Within rev-vdW-DF2//r2SCAN+rVV10, the reaction O-H* + Hf(MeCp)2Me(OMe) → O-Hf(MeCp)2(OMe)* + CH4 (Hf(MeCp)2Me(OMe) = methoxo(methyl)bis(methylcyclopentadienyl)hafnium) on Si(100)-(2×1), with one OH and one H on each dimer, and every OH on the same side of the row (1.18 nm² cell) (remark: r2SCAN+rVV10 missed its lab check on barriers) is found to have an activation barrier (from the adsorbed state) of 0.62 eV and a transition-state energy (relative to the separated reactants) of -0.34 eV.
The reaction C5H10F3OSi* + H* → C5H11F3OSi at a full inhibitor layer of (dimethylamino)dimethyl(3,3,3-trifluoropropyl)silane (bound by SiMe2(C2H4CF3)(NMe2) + H* → SiC5H10F3* + C2H7N; 1.7 per nm²) on amorphous HfO2 with 6.7 OH per nm² (1.19 nm² cell) was studied in HSE06-D3(BJ)//r2SCAN+rVV10 (remark: r2SCAN+rVV10 missed its lab check on layers' densities and losses; one patch of a glass that a learned potential made), where its activation barrier equals 0.78 eV, its reaction energy (to the adsorbed products) equals 0.71 eV, its reaction energy (to the separated products) equals 2.33 eV and its desorption energy of the gaseous product equals 1.62 eV.
The reaction Ru(tmm)(CO)3 → Ru(tmm)(CO)2* + CO (Ru(tmm)(CO)3 = tricarbonyl(trimethylenemethane)ruthenium) on β-Si3N4(0001) with 6.0 Cl and 6.0 NH per nm² (1.50 nm² cell) was studied in rev-vdW-DF2//r2SCAN+rVV10 (remark: r2SCAN+rVV10 missed its lab check on barriers), where its activation barrier (from the adsorbed state) equals 1.84 eV and its transition-state energy (relative to the separated reactants) equals 1.52 eV.
Within r2SCAN+rVV10, the reaction [C5H7O2]* + Mo(C6H6)2 → [C5H7O2]Mo(C6H6)* + C6H6 at a full inhibitor layer of acetylacetone (enol) (bound by Hacac → C5H7O2* + ½ H2; 3.4 per nm²), less one molecule per cell, on bare (100) face of TiN (cell footprint 1.78 nm²) (remark: not checked against measurements; its electronic state is in doubt; the top may be a constrained point on the way into the layer) is found to have an activation barrier (from the adsorbed state) of 1.36 eV.